Computed values

tetragonal BaSrMoWO₆ [P4mm, tetragonal], 1 + 1 superlattice
functional: PET-OMat-S (machine-learned potential)
average volume per atom: 14.0 Å3/atom

orthorhombic lanthanum nickel carbide LaNiC₂ [Amm2, orthorhombic]
functional: PBEsol
calculated bandgap energy: 0.00 eV
measured: band gap 0 eV (CeNiC2 type, a metal, no gap)

orthorhombic Ta₄Si₃Ge [Pmmm, orthorhombic]
functional: PBE
remark: doubtful: it includes the strain energy of another functional's geometry
formation energy from the elements: -0.17 eV/atom

Ge₂Sb₂S₅, freestanding sheet, two layers, turned 180°, S over a deeper S
functional: r2SCAN+rVV10
interlayer binding energy Eb of the two sheets: 0.296 J/m^2

orthorhombic iron platinum boride FePtB₂ [Pmc2₁, orthorhombic]
functional: PBE
calculated bandgap energy: 0.00 eV

orthorhombic Pd₂GeSi [Pmc2₁, orthorhombic]
functional: r²SCAN
average volume per atom: 15.5 Å3/atom

orthorhombic platinum palladium germanide PtPdGe₂ [Pmn2₁, orthorhombic]
functional: LDA
formation energy from the elements: -0.53 eV/atom

tetragonal Ru-Zn-Sn compound Ru₂ZnSn [P4/mmm, tetragonal]
functional: PET-OMat-S (machine-learned potential)
Hill-averaged shear modulus GH: 74.02 GPa
isotropic Young's modulus in the Voigt–Reuss–Hill (VRH) scheme: 194.4 GPa
elastic stiffness constant C11: 250.4 GPa
elastic stiffness constant C12: 135.7 GPa
elastic stiffness constant C13: 129.8 GPa
elastic stiffness constant C33: 267.2 GPa

copper iodide CuI, freestanding sheet, two layers, parallel, I over I
functional: revPBE+D3(BJ)
electron affinity χ: 2.67 eV

monoclinic Cd₄Zn₂Se₃S₃ [Pm, monoclinic], 1 + 1 superlattice
functional: PBEsol
electron effective mass m*: 0.09 m₀

WGeSi [Cmmm]
functional: r²SCAN
lattice parameter a: 4.628 Å
unit-cell edge length b: 7.989 Å
unit-cell parameter c: 4.624 Å
density ρ: 11.06 g cm⁻³
average distance from each atom to its closest neighbor: 2.623 Å
average distance from W to its 10 nearest neighbors: 2.663 Å

HfTiGe2Si2 [F222], 1 + 1 superlattice
functional: LAK
remark: doubtful: it includes the strain energy of another functional's geometry
formation energy from the elements: -0.28 eV/atom

MoS2, sheet, two layers, turned 180°, S over S
functional: LDA
electron affinity χ: 4.42 eV

trigonal ZrSnSSe₃ [P3m1, trigonal], 2 + 2 superlattice
functional: SevenNet-l3i5+D3(BJ) (machine-learned potential)
average volume per atom: 24.6 Å3/atom

monoclinic LaHO₂ [P2₁/m, monoclinic]
functional: PBEsol
average volume per atom: 13.1 Å3/atom

tetragonal Co-Ni-Pt-Cu compound Co₂NiPtCu₄ [P4mm, tetragonal], 2 + 2 superlattice
functional: PBE
density ρ: 10.70 g cm⁻³
average distance from each atom to its closest neighbor: 2.526 Å
lattice parameter a: 2.626 Å
unit-cell parameter c: 28.18 Å
average distance from Ni to its 12 nearest neighbors: 2.530 Å
average distance from Pt to its 12 nearest neighbors: 2.647 Å